Computed values

| Compound | System | Functional | Remark | Lowest segregation energy, referenced to an interstitial site in bulk Mo (negative values favour segregation) [eV] |
|---|---|---|---|---|
| H at the Σ19 (116) symmetric tilt grain boundary about [11̄0] in bcc Mo | one solute per 0.61 nm² of boundary area | r2SCAN meta-GGA | this method missed its lab check | -0.98 |